r2SCAN meta-GGA run on Na2AgSbBr6 (R3), neutral Na interstitial, 30-atom cell, from the pure elements finished: energy of formation = -0.73 eV
HSE06 hybrid DFT run on Pt6PdAl (P4/mmm), neutral Pt-on-Al antisite, 32-atom cell, from the pure elements (remark: doubtful: it includes the strain energy of another functional's geometry) finished: energy of formation = 3.21 eV
AM05 run on In4GaP2Sb3 (P1), neutral In vacancy (site 2 of 4), 30-atom cell, from the pure elements (remark: doubtful: it includes the strain energy of another functional's geometry) finished: energy of formation = 3.07 eV
r2SCAN meta-GGA run on Ca₃Cu₂Ni₂As₄ (P3̄m1, #164), neutral Ni vacancy, 33-atom cell, from the pure elements finished: energy of formation = 1.30 eV